[TASK] O vacancy near the interface of SiO2 on Si3N4 (model 2), at a depth of 3.2 Å in amorphous SiO2 from interface 1, 2-fold coordinated by Si (remark: one site in one model; a metastable level in HSE06; the same calculation in HSE06 missed its lab check): transition level above valence band of amorphous Si3N4 (+2/+1) = 0.23 eV